Simulation summary

Q: What does r2SCAN+rVV10 give for the (100) surface of Cs₄PbO₃ (space group P2₁, no. 4) (Cs termination above Cs and O)?
A: The mean of the two principal surface stresses (tension positive) is 0.0 N/m.

Task: estimate the r2SCAN result for the (010) surface of BiScO₄ (space group Cmmm, no. 65) (O termination above BiScO₂).
Answer: mean of the two principal surface stresses (tension positive) 1.2 N/m

Q: What does r2SCAN give for the (001) surface of CaPt2Al2 (space group I4/mmm) (ending in half a plane of Ca over Pt)?
A: The mean of the two principal surface stresses (tension positive) is 0.3 N/m.

Q: What does r2SCAN give for the (100) surface of Fe3Ge (space group Fm-3m) (ending in half a plane of Fe over FeGe)?
A: The mean of the two principal surface stresses (tension positive) is 1.4 N/m.

Q: What does r2SCAN give for the (011) surface of RbSb₂(PO₄)(SO₄)₂ (space group P1̄, no. 2) (Rb termination above O)?
A: The mean of the two principal surface stresses (tension positive) is -0.2 N/m.

Task: estimate the r2SCAN result for the (011̄2) surface of MoAl₅ (space group R3̄c, no. 167) (half a plane of Al termination above Al and Al).
Answer: mean of the two principal surface stresses (tension positive) 1.1 N/m

Task: estimate the r2SCAN result for the (112) surface of Sr₂PdZn₃Ga₄ (space group P4̄m2, no. 115) (ZnGa termination above Sr₂PdZnGa₂).
Answer: mean of the two principal surface stresses (tension positive) 0.6 N/m

Task: estimate the r2SCAN result for the (001) surface of YRu₂Si₂ (space group I4/mmm, no. 139) (half a plane of Y termination above Si).
Answer: mean of the two principal surface stresses (tension positive) -0.2 N/m

Q: What does r2SCAN give for the (001) surface of AuCd-type MoIr (Ir termination above Mo)?
A: The mean of the two principal surface stresses (tension positive) is 3.7 N/m.

Task: estimate the r2SCAN result for the (100) surface of CuWO₄ (space group P1̄, no. 2) (O termination above O, CuW, O, O and O).
Answer: mean of the two principal surface stresses (tension positive) 0.4 N/m

Task: estimate the r2SCAN result for the (001) surface of ThCr2Si2-type BaRu₂As₂ (space group I4/mmm, no. 139) (half a plane of Ba termination above As).
Answer: mean of the two principal surface stresses (tension positive) 0.6 N/m

Q: What does r2SCAN+rVV10 give for the (001) surface of BaMg₂Bi₂ (space group I4/mmm, no. 139) (half a plane of Ba termination above Bi)?
A: The mean of the two principal surface stresses (tension positive) is -0.8 N/m.

Q: What does r2SCAN+rVV10 give for the (101̄0) surface of wurtzite CuI (space group P6₃mc, no. 186) (CuI termination above CuI)?
A: The mean of the two principal surface stresses (tension positive) is 0.0 N/m.

Q: What does r2SCAN+rVV10 give for the (041) surface of Ta₂NiS₅ (space group Cmcm, no. 63) (S (out of 3 S) termination above S (out of TaS), half a plane of Ta, Ni, S, Ta (out of TaS), 3 S, 2 S (out of 3 S) and TaS)?
A: The mean of the two principal surface stresses (tension positive) is 0.2 N/m.

Q: What does r2SCAN give for the (10-110) surface of Ti5C4N (space group R-3m) (ending in Ti5C4N over Ti5C4N)?
A: The mean of the two principal surface stresses (tension positive) is 3.6 N/m.

Q: What does r2SCAN give for the (100) surface of Sc₅Ge₄ (space group Pnma, no. 62) (2 Sc termination above Ge)?
A: The mean of the two principal surface stresses (tension positive) is -0.1 N/m.

Task: estimate the r2SCAN result for the (011) surface of Eu2Cu(SO4)2(TeO3)2 (space group P-1) (ending in half a plane of O over O, half a plane of S, O, half a plane of O and Eu).
Answer: mean of the two principal surface stresses (tension positive) 0.2 N/m

Task: estimate the r2SCAN result for the (10-10) surface of Zr6CoAs2 (space group P-62m) (ending in Zr over As).
Answer: mean of the two principal surface stresses (tension positive) 0.0 N/m

Task: estimate the r2SCAN result for the (130) surface of Zr4CuO2 (space group Cmcm) (ending in Cu over Zr).
Answer: mean of the two principal surface stresses (tension positive) 2.3 N/m

Q: What does r2SCAN give for the (100) surface of Pt₂B (space group Pnnm, no. 58) (half a plane of Pt termination above B)?
A: The mean of the two principal surface stresses (tension positive) is 1.3 N/m.

Q: What does r2SCAN+rVV10 give for the (101̄) surface of Bi₃SbTe₆ (space group P2₁/m, no. 11) (Te termination above Bi)?
A: The mean of the two principal surface stresses (tension positive) is 0.1 N/m.

Task: estimate the r2SCAN+U+rVV10 result for the (010) surface of Ta₂VF₁₂ (space group P1̄, no. 2) (half a plane of F termination above Ta, half a plane of F and V).
Answer: mean of the two principal surface stresses (tension positive) 0.1 N/m

Task: estimate the r2SCAN result for the (210) surface of ordered BaZr₀.₅Ti₀.₅O₃ (space group Fm3̄m, no. 225) (half a plane of Ba₂O₂ termination above ZrTiO₄).
Answer: mean of the two principal surface stresses (tension positive) -0.1 N/m

Q: What does r2SCAN give for the (101̄0) surface of Ti₆In₂N (space group P3̄m1, no. 164) (TiIn termination above 2 Ti)?
A: The mean of the two principal surface stresses (tension positive) is 0.6 N/m.

Q: What does r2SCAN give for the (110) surface of Al₈Ge (space group I4/mmm, no. 139) (half a plane of Al₂Ge termination above 3 Al)?
A: The mean of the two principal surface stresses (tension positive) is 1.6 N/m.

Task: estimate the r2SCAN+rVV10 result for the (130) surface of In₂Te₃ (space group Imm2, no. 44) (In termination above Te).
Answer: mean of the two principal surface stresses (tension positive) -0.2 N/m

Q: What does r2SCAN give for the (111) surface of TiRh₃ (space group Pm3̄m, no. 221) (TiRh₃ termination above TiRh₃)?
A: The mean of the two principal surface stresses (tension positive) is 1.4 N/m.

Task: estimate the r2SCAN result for the (001) surface of HfS₂ (space group P2₁/m, no. 11) (S termination above Hf).
Answer: mean of the two principal surface stresses (tension positive) 2.1 N/m

Task: estimate the r2SCAN result for the (100) surface of Sr₂Sn (space group Pnma, no. 62) (Sr termination above Sr and 2 Sn).
Answer: mean of the two principal surface stresses (tension positive) 0.8 N/m

Task: estimate the r2SCAN result for the (001) surface of LaZnIn₅ (space group P4/mmm, no. 123) (half a plane of Zn termination above 2 In).
Answer: mean of the two principal surface stresses (tension positive) 0.9 N/m

Task: estimate the r2SCAN result for the (101̄0) surface of CaNi₂Si (space group P6₃/mmc, no. 194) (half a plane of Si termination above CaNi₂).
Answer: mean of the two principal surface stresses (tension positive) -0.1 N/m

Task: estimate the r2SCAN result for the (100) surface of TmPtAl (space group Pnma, no. 62) (Tm termination above Al).
Answer: mean of the two principal surface stresses (tension positive) 1.5 N/m